## gaseous TiCl4(SMe2)⁻, doublet, anion of: tetrachloro(dimethyl sulfide)titanium
ωB97X-D3(BJ) results
maximum Cl-Ti-S angle: 174 deg